Simulation summary

Compound & Symmetry & System & Theory & Work function Φ [eV] \\
\hline
HfPtNiIn & F-43m & (110) surface, 11.3 Å film & MS-PBEl & 4.2 \\